DFT results

formula; space group; system; method; phonon frequency at which cumulative κ_lat reaches 50% of the total [cm⁻¹]; phonon frequency at which cumulative κ_lat reaches 90% of the total [cm⁻¹]
Ca2LuRuO6; #14; at 300 kelvin; r2SCAN; 57; 178
Na6CoSe4; #186; at 300 kelvin; r2SCAN; 32; 88